Relaxed structures from a DFT study of Ta substituting for Al at the coincidence interface of RuAl(110) with Ti-terminated TiN(111)

They can include metastable forms and reference structures, such as a clean host or a free molecule. Learned potentials proposed many of the starting structures, and made any amorphous part.

A slab (Al77N63Ru78TaTi84, net moment 15.8 μB), relaxed in r2SCAN with the first 68 atoms held:
303
Lattice="-2.9827 8.4365 0 -17.8964 -4.2182 0 0 0 33.09" pbc="T T F"
N -14.542 -3.151 12.512
N -12.57 -0.913 12.497
N -15.535 -0.338 12.491
N -18.515 0.248 12.505
N -10.617 1.309 12.548
N -13.598 1.882 12.526
N -16.556 2.457 12.535
N -11.647 4.104 12.512
N -14.607 4.693 12.485
N -3.623 5.074 12.537
N -17.485 -2.55 12.551
N -9.612 -1.518 12.564
N -4.587 0.071 12.612
N -7.617 0.705 12.587
N -2.596 2.283 12.603
N -5.631 2.909 12.602
N -19.497 3.048 12.554
N -8.658 3.514 12.564
N -6.622 5.694 12.595
N -9.627 6.313 12.62
N -4.571 7.875 12.579
Ti -11.995 2.434 13.645
Ti -12.896 -2.577 13.671
Ti -15.791 -1.997 13.681
Ti -18.78 -1.41 13.663
Ti -7.98 -0.923 13.706
Ti -10.929 -0.317 13.71
Ti -13.887 0.222 13.735
Ti -16.855 0.752 13.744
Ti -19.837 1.321 13.712
Ti -8.972 1.828 13.741
Ti -14.958 3.036 13.662
Ti -3.946 3.429 13.73
Ti -17.883 3.623 13.701
Ti -20.792 4.231 13.72
Ti -12.997 5.222 13.688
Ti -4.922 6.165 13.694
Ti -7.95 6.827 13.738
Ti -2.849 0.608 13.771
Ti -5.904 1.201 13.764
Ti -7.011 4.033 13.758
Ti -10.038 4.619 13.76
Ru -15.47 -3.628 15.797
Ru -12.335 0.42 15.821
Ru -9.36 0.365 15.821
Ru -15.378 0.53 15.838
Ru -18.414 0.641 15.845
Ru -15.34 4.634 15.788
Ru -6.486 0.363 15.936
Ru -0.652 0.641 15.897
Ru -12.19 4.625 15.875
Ru -6.302 4.822 15.922
Ru -3.452 4.836 15.864
Al -13.932 -1.593 16.047
Ru -3.638 0.549 16
Ru -9.165 4.659 15.965
Al -10.859 -1.746 16.077
Al -17.003 -1.483 16.068
Al -13.752 2.548 16.07
Al -10.732 2.527 16.069
Al -7.798 2.546 16.138
Al -16.845 2.63 16.089
Al -2.088 2.718 16.123
Al -19.919 2.755 16.115
Al -7.808 -1.767 16.24
Al -4.996 2.647 16.172
Al -4.99 6.977 16.248
Al -7.888 6.814 16.363
Ti -17.89 -4.203 6.531
Ti -12.9 -2.585 6.501
Ti -15.892 -1.993 6.508
Ti -18.882 -1.392 6.531
Ti -7.923 -0.965 6.541
Ti -10.908 -0.364 6.515
Ti -13.898 0.226 6.502
Ti -16.889 0.818 6.508
Ti -19.877 1.419 6.529
Ti -8.919 1.845 6.539
Ti -11.901 2.445 6.516
Ti -14.89 3.04 6.504
Ti -17.882 3.633 6.511
Ti -9.914 4.658 6.541
Ti -12.895 5.257 6.517
Ti -4.961 6.247 6.55
Ti -2.974 0.623 6.551
Ti -5.945 1.236 6.555
Ti -3.969 3.437 6.551
Ti -6.941 4.049 6.556
Ti -7.932 6.863 6.556
N -16.224 -3.674 7.629
N -11.242 -2.048 7.624
N -14.23 -1.455 7.616
N -17.218 -0.861 7.63
N -9.254 0.165 7.648
N -12.239 0.762 7.623
N -15.228 1.354 7.616
N -18.214 1.952 7.63
N -10.25 2.979 7.647
N -13.235 3.575 7.622
N -16.222 4.166 7.616
N -11.243 5.792 7.648
N -6.275 -0.438 7.675
N -1.311 1.149 7.657
N -4.291 1.76 7.677
N -7.271 2.373 7.672
N -2.307 3.96 7.654
N -5.289 4.572 7.675
N -8.266 5.185 7.672
N -3.3 6.775 7.656
N -6.281 7.387 7.677
Ti -14.565 -3.139 8.823
Ti -17.542 -2.546 8.846
Ti -9.59 -1.515 8.845
Ti -12.573 -0.921 8.824
Ti -15.56 -0.326 8.828
Ti -18.543 0.272 8.846
Ti -10.586 1.294 8.848
Ti -13.571 1.888 8.825
Ti -16.552 2.481 8.828
Ti -19.532 3.083 8.848
Ti -14.569 4.705 8.827
Ti -4.623 0.086 8.899
Ti -7.605 0.695 8.877
Ti -2.628 2.278 8.875
Ti -5.613 2.891 8.89
Ti -8.599 3.507 8.881
Ti -11.586 4.111 8.85
Ti -3.628 5.094 8.871
Ti -6.613 5.707 8.886
Ti -9.594 6.317 8.874
Ti -4.621 7.908 8.875
N -12.906 -2.599 10.072
N -15.878 -2.01 10.081
N -18.864 -1.41 10.103
N -7.937 -0.978 10.125
N -10.921 -0.377 10.089
N -13.901 0.212 10.072
N -2.961 0.61 10.137
N -16.877 0.803 10.078
N -5.95 1.226 10.148
N -19.859 1.403 10.101
N -8.936 1.835 10.119
N -11.922 2.431 10.083
N -14.906 3.019 10.069
N -3.962 3.416 10.127
N -17.876 3.614 10.081
N -6.954 4.036 10.137
N -20.852 4.217 10.106
N -9.935 4.65 10.119
N -12.913 5.249 10.086
N -4.95 6.236 10.129
N -7.938 6.85 10.146
Ti -16.206 -3.687 11.35
Ti -11.242 -2.051 11.326
Ti -14.215 -1.462 11.312
Ti -17.205 -0.879 11.325
Ti -12.26 0.762 11.334
Ti -15.223 1.345 11.343
Ti -10.28 2.971 11.347
Ti -13.266 3.564 11.31
Ti -16.227 4.158 11.315
Ti -6.28 -0.448 11.389
Ti -9.279 0.17 11.362
Ti -1.287 1.131 11.378
Ti -4.27 1.754 11.418
Ti -18.197 1.917 11.35
Ti -7.277 2.36 11.392
Ti -2.309 3.938 11.36
Ti -5.303 4.562 11.386
Ti -8.296 5.195 11.407
Ti -11.267 5.785 11.373
Ti -3.272 6.752 11.365
Ti -6.266 7.378 11.399
Al -16.867 4.732 18.046
Al -16.898 -3.652 18.087
Ru -15.395 -1.577 18.088
Ru -12.378 -1.64 18.08
Ru -18.386 -1.537 18.13
Al -10.866 0.448 18.071
Al -16.878 0.546 18.073
Al -13.86 0.484 18.059
Ru -15.347 2.604 18.096
Ru -12.338 2.561 18.107
Ru -9.371 2.568 18.141
Ru -18.372 2.663 18.113
Al -13.843 4.673 18.06
Al -1.973 4.784 18.101
Ru -9.386 -1.672 18.152
Al -7.917 0.465 18.156
Al -4.97 0.512 18.227
Al -1.992 0.568 18.173
Ru -6.415 2.605 18.184
Ru -3.46 2.655 18.172
Al -10.842 4.657 18.152
Al -7.854 4.699 18.212
Al -4.912 4.752 18.173
Ru -3.455 6.901 18.184
Ru -9.395 6.784 18.279
Ru -6.41 6.862 18.282
Al -16.865 -1.582 20.232
Al -13.878 -1.606 20.205
Al -10.899 -1.627 20.234
Ru -18.354 0.532 20.22
Ru -15.365 0.509 20.198
Ru -12.378 0.486 20.201
Ru -9.412 0.479 20.241
Ru -0.453 0.54 20.246
Al -16.857 2.624 20.214
Al -13.864 2.599 20.216
Ru -18.351 4.743 20.199
Ru -15.366 4.713 20.189
Ru -12.384 4.693 20.227
Al -7.93 -1.626 20.318
Ru -6.435 0.497 20.294
Ru -3.441 0.528 20.298
Al -19.84 2.642 20.266
Al -10.882 2.592 20.253
Al -7.924 2.598 20.274
Al -4.928 2.623 20.294
Al -1.94 2.641 20.257
Ru -9.394 4.701 20.282
Ru -6.405 4.724 20.297
Ru -3.429 4.746 20.264
Al -4.913 6.855 20.341
Al -7.904 6.83 20.367
Al -16.848 -3.7 22.339
Ru -15.361 -1.597 22.336
Ru -12.388 -1.609 22.338
Al -16.855 0.511 22.321
Al -13.874 0.503 22.313
Al -10.901 0.497 22.341
Ru -15.367 2.612 22.332
Ru -12.388 2.604 22.348
Al -16.855 4.725 22.312
Al -13.884 4.713 22.323
Ru -18.348 -1.591 22.369
Ru -9.422 -1.618 22.379
Al -7.934 0.492 22.377
Al -4.934 0.503 22.396
Al -1.929 0.51 22.377
Ru -18.339 2.625 22.353
Ru -9.402 2.609 22.39
Ru -6.439 2.615 22.388
Ru -3.416 2.621 22.38
Al -10.905 4.713 22.36
Al -7.915 4.729 22.392
Al -4.913 4.735 22.39
Al -1.929 4.739 22.357
Ru -9.416 6.829 22.425
Ru -6.411 6.839 22.441
Ru -3.416 6.844 22.404
Al -13.87 -1.599 24.439
Ru -18.335 0.51 24.447
Ru -15.362 0.506 24.427
Ru -12.394 0.504 24.438
Al -16.85 2.617 24.445
Al -13.886 2.608 24.438
Ru -18.331 4.739 24.437
Ru -15.37 4.721 24.43
Al -16.842 -1.597 24.451
Al -10.908 -1.607 24.462
Al -7.952 -1.631 24.5
Ru -9.418 0.503 24.465
Ru -6.45 0.475 24.503
Ru -3.419 0.478 24.502
Ru -0.436 0.519 24.464
Al -19.8 2.644 24.483
Al -10.911 2.609 24.467
Al -7.928 2.616 24.517
Al -1.925 2.617 24.501
Ru -12.406 4.707 24.451
Ru -9.416 4.714 24.477
Ru -6.429 4.758 24.506
Ru -3.402 4.758 24.495
Al -7.937 6.839 24.526
Al -4.892 6.832 24.52
Ta -4.926 2.617 24.559
Al -16.829 -3.726 26.543
Ru -15.35 -1.607 26.545
Al -16.837 0.504 26.53
Al -13.881 0.505 26.527
Al -10.92 0.508 26.543
Ru -15.364 2.614 26.544
Al -16.846 4.723 26.53
Al -13.896 4.727 26.536
Ru -18.304 -1.608 26.563
Ru -12.397 -1.603 26.552
Ru -9.44 -1.605 26.581
Al -7.964 0.506 26.577
Al -4.93 0.506 26.626
Al -1.899 0.487 26.57
Ru -18.313 2.617 26.567
Ru -12.411 2.617 26.553
Ru -9.447 2.622 26.578
Al -10.923 4.738 26.554
Al -7.948 4.744 26.577
Al -4.916 4.726 26.626
Al -1.887 4.726 26.567
Ru -6.414 6.835 26.599
Ru -3.398 6.818 26.592
Ru -9.434 6.85 26.6
Ru -6.468 2.618 26.658
Ru -3.379 2.614 26.651

A slab (Al77N63Ru78TaTi84, net moment 14.8 μB), relaxed in r2SCAN with the first 68 atoms held:
303
Lattice="-2.9827 8.4365 0 -17.8964 -4.2182 0 0 0 33.09" pbc="T T F"
N -14.542 -3.151 12.512
N -12.57 -0.913 12.497
N -15.535 -0.338 12.491
N -18.515 0.248 12.505
N -10.617 1.309 12.548
N -13.598 1.882 12.526
N -16.556 2.457 12.535
N -11.647 4.104 12.512
N -14.607 4.693 12.485
N -3.623 5.074 12.537
N -17.485 -2.55 12.551
N -9.612 -1.518 12.564
N -4.587 0.071 12.612
N -7.617 0.705 12.587
N -2.596 2.283 12.603
N -5.631 2.909 12.602
N -19.497 3.048 12.554
N -8.658 3.514 12.564
N -6.622 5.694 12.595
N -9.627 6.313 12.62
N -4.571 7.875 12.579
Ti -11.995 2.434 13.645
Ti -12.896 -2.577 13.671
Ti -15.791 -1.997 13.681
Ti -18.78 -1.41 13.663
Ti -7.98 -0.923 13.706
Ti -10.929 -0.317 13.71
Ti -13.887 0.222 13.735
Ti -16.855 0.752 13.744
Ti -19.837 1.321 13.712
Ti -8.972 1.828 13.741
Ti -14.958 3.036 13.662
Ti -3.946 3.429 13.73
Ti -17.883 3.623 13.701
Ti -20.792 4.231 13.72
Ti -12.997 5.222 13.688
Ti -4.922 6.165 13.694
Ti -7.95 6.827 13.738
Ti -2.849 0.608 13.771
Ti -5.904 1.201 13.764
Ti -7.011 4.033 13.758
Ti -10.038 4.619 13.76
Ru -15.47 -3.628 15.797
Ru -12.335 0.42 15.821
Ru -9.36 0.365 15.821
Ru -15.378 0.53 15.838
Ru -18.414 0.641 15.845
Ru -15.34 4.634 15.788
Ru -6.486 0.363 15.936
Ru -0.652 0.641 15.897
Ru -12.19 4.625 15.875
Ru -6.302 4.822 15.922
Ru -3.452 4.836 15.864
Al -13.932 -1.593 16.047
Ru -3.638 0.549 16
Ru -9.165 4.659 15.965
Al -10.859 -1.746 16.077
Al -17.003 -1.483 16.068
Al -13.752 2.548 16.07
Al -10.732 2.527 16.069
Al -7.798 2.546 16.138
Al -16.845 2.63 16.089
Al -2.088 2.718 16.123
Al -19.919 2.755 16.115
Al -7.808 -1.767 16.24
Al -4.996 2.647 16.172
Al -4.99 6.977 16.248
Al -7.888 6.814 16.363
Ti -17.89 -4.203 6.531
Ti -12.9 -2.586 6.501
Ti -15.892 -1.993 6.508
Ti -18.882 -1.392 6.531
Ti -7.923 -0.965 6.541
Ti -10.908 -0.364 6.515
Ti -13.898 0.226 6.502
Ti -16.889 0.818 6.508
Ti -19.877 1.419 6.528
Ti -8.919 1.845 6.539
Ti -11.901 2.445 6.516
Ti -14.89 3.04 6.504
Ti -17.882 3.633 6.511
Ti -9.914 4.658 6.541
Ti -12.895 5.257 6.517
Ti -4.961 6.248 6.55
Ti -2.974 0.623 6.551
Ti -5.945 1.236 6.555
Ti -3.969 3.437 6.551
Ti -6.941 4.049 6.556
Ti -7.932 6.863 6.556
N -16.224 -3.674 7.629
N -11.242 -2.048 7.624
N -14.23 -1.455 7.616
N -17.218 -0.861 7.63
N -9.254 0.165 7.648
N -12.239 0.762 7.623
N -15.228 1.354 7.615
N -18.214 1.952 7.63
N -10.25 2.979 7.647
N -13.235 3.574 7.622
N -16.222 4.166 7.616
N -11.243 5.792 7.648
N -6.275 -0.438 7.675
N -1.311 1.149 7.657
N -4.291 1.76 7.677
N -7.271 2.373 7.672
N -2.307 3.96 7.654
N -5.289 4.572 7.675
N -8.266 5.185 7.672
N -3.3 6.775 7.656
N -6.281 7.387 7.677
Ti -14.565 -3.139 8.823
Ti -17.542 -2.546 8.846
Ti -9.59 -1.515 8.845
Ti -12.573 -0.921 8.824
Ti -15.559 -0.326 8.828
Ti -18.543 0.272 8.846
Ti -10.586 1.294 8.848
Ti -13.571 1.888 8.825
Ti -16.552 2.481 8.828
Ti -19.532 3.083 8.848
Ti -14.569 4.705 8.827
Ti -4.623 0.086 8.899
Ti -7.605 0.695 8.877
Ti -2.628 2.278 8.875
Ti -5.613 2.891 8.89
Ti -8.599 3.507 8.881
Ti -11.586 4.111 8.85
Ti -3.628 5.094 8.871
Ti -6.613 5.707 8.886
Ti -9.594 6.317 8.874
Ti -4.621 7.908 8.875
N -12.906 -2.599 10.072
N -15.878 -2.01 10.081
N -18.864 -1.41 10.103
N -7.937 -0.978 10.125
N -10.921 -0.377 10.089
N -13.901 0.212 10.071
N -2.961 0.61 10.137
N -16.877 0.803 10.078
N -5.95 1.226 10.148
N -19.859 1.403 10.101
N -8.936 1.835 10.119
N -11.922 2.431 10.083
N -14.906 3.019 10.069
N -3.962 3.416 10.127
N -17.876 3.614 10.081
N -6.954 4.036 10.137
N -20.852 4.217 10.106
N -9.935 4.65 10.119
N -12.913 5.249 10.086
N -4.951 6.236 10.129
N -7.938 6.85 10.146
Ti -16.206 -3.686 11.35
Ti -11.242 -2.051 11.326
Ti -14.215 -1.462 11.312
Ti -17.205 -0.879 11.325
Ti -12.261 0.762 11.333
Ti -15.223 1.345 11.342
Ti -10.279 2.971 11.347
Ti -13.266 3.564 11.31
Ti -16.227 4.158 11.315
Ti -6.28 -0.448 11.389
Ti -9.279 0.17 11.362
Ti -1.287 1.132 11.378
Ti -4.27 1.754 11.418
Ti -18.197 1.917 11.35
Ti -7.277 2.361 11.392
Ti -2.309 3.938 11.36
Ti -5.303 4.562 11.386
Ti -8.296 5.195 11.407
Ti -11.267 5.785 11.373
Ti -3.272 6.752 11.365
Ti -6.266 7.378 11.399
Al -16.867 4.733 18.046
Al -16.899 -3.65 18.086
Ru -15.395 -1.577 18.088
Ru -12.378 -1.64 18.082
Ru -18.389 -1.536 18.134
Al -10.865 0.449 18.072
Al -16.878 0.545 18.073
Al -13.862 0.484 18.057
Ru -15.348 2.604 18.097
Ru -12.339 2.562 18.107
Ru -9.368 2.567 18.144
Ru -18.371 2.663 18.112
Al -13.843 4.674 18.062
Al -1.973 4.785 18.099
Ru -9.385 -1.672 18.152
Al -7.918 0.464 18.156
Al -4.971 0.512 18.222
Al -1.99 0.568 18.168
Ru -6.416 2.604 18.186
Ru -3.46 2.654 18.174
Al -10.841 4.656 18.152
Al -7.856 4.698 18.21
Al -4.913 4.752 18.169
Ru -3.454 6.901 18.183
Ru -9.396 6.783 18.277
Ru -6.41 6.862 18.28
Al -16.864 -1.58 20.23
Al -13.881 -1.606 20.204
Al -10.898 -1.626 20.237
Ru -18.354 0.533 20.218
Ru -15.365 0.511 20.2
Ru -12.383 0.486 20.198
Ru -9.408 0.479 20.243
Ru -0.455 0.541 20.245
Al -16.857 2.626 20.216
Al -13.866 2.601 20.218
Ru -18.354 4.743 20.199
Ru -15.366 4.715 20.19
Ru -12.384 4.693 20.228
Al -7.93 -1.627 20.322
Ru -6.435 0.494 20.291
Ru -3.437 0.526 20.287
Al -19.839 2.643 20.263
Al -10.882 2.591 20.252
Al -7.912 2.598 20.295
Al -4.93 2.622 20.299
Al -1.95 2.641 20.27
Ru -9.393 4.699 20.28
Ru -6.404 4.725 20.291
Ru -3.429 4.748 20.257
Al -4.91 6.853 20.334
Al -7.908 6.829 20.361
Al -16.852 -3.699 22.338
Ru -15.365 -1.597 22.338
Ru -12.394 -1.612 22.337
Al -16.855 0.513 22.322
Al -13.872 0.504 22.32
Al -10.916 0.495 22.325
Ru -15.366 2.613 22.335
Ru -12.387 2.607 22.349
Al -16.859 4.725 22.311
Al -13.88 4.716 22.326
Ru -18.345 -1.591 22.363
Ru -9.418 -1.61 22.387
Al -7.925 0.496 22.378
Al -4.916 0.507 22.375
Al -1.94 0.517 22.377
Ru -18.343 2.624 22.352
Ru -9.409 2.599 22.393
Ru -6.419 2.606 22.41
Ru -3.43 2.625 22.39
Al -10.899 4.714 22.36
Al -7.911 4.719 22.389
Al -4.918 4.729 22.384
Al -1.936 4.736 22.352
Ru -9.407 6.833 22.426
Ru -6.41 6.836 22.423
Ru -3.423 6.846 22.396
Al -13.873 -1.601 24.446
Ru -18.342 0.509 24.442
Ru -15.365 0.506 24.426
Ru -12.382 0.502 24.444
Al -16.855 2.614 24.446
Al -13.877 2.609 24.449
Ru -18.342 4.73 24.432
Ru -15.374 4.717 24.425
Al -16.85 -1.599 24.455
Al -10.922 -1.61 24.452
Al -7.926 -1.621 24.495
Ru -9.416 0.502 24.488
Ru -6.423 0.504 24.506
Ru -3.442 0.512 24.488
Ru -0.443 0.515 24.459
Al -19.825 2.623 24.475
Al -10.917 2.616 24.469
Al -7.916 2.627 24.495
Al -4.908 2.62 24.487
Al -1.939 2.618 24.481
Ru -12.396 4.722 24.452
Ru -9.41 4.718 24.484
Ru -6.414 4.717 24.487
Ru -3.422 4.733 24.467
Al -7.897 6.827 24.511
Al -4.92 6.841 24.509
Al -16.837 -3.708 26.534
Ru -15.36 -1.602 26.547
Al -16.852 0.499 26.523
Al -13.88 0.505 26.528
Ru -15.377 2.604 26.546
Al -16.855 4.725 26.522
Al -13.915 4.695 26.528
Al -1.927 4.724 26.544
Ru -18.337 -1.602 26.562
Ru -12.385 -1.608 26.556
Ru -9.465 -1.599 26.581
Al -10.939 0.517 26.594
Ta -7.923 0.507 26.58
Al -4.9 0.492 26.619
Al -1.932 0.504 26.561
Ru -18.332 2.616 26.555
Ru -12.396 2.621 26.565
Ru -9.441 2.618 26.591
Ru -6.375 2.61 26.599
Ru -3.436 2.618 26.586
Al -7.894 4.698 26.572
Al -10.934 4.753 26.559
Al -4.889 4.758 26.56
Ru -9.389 6.827 26.604
Ru -6.417 6.826 26.605
Ru -3.407 6.847 26.582
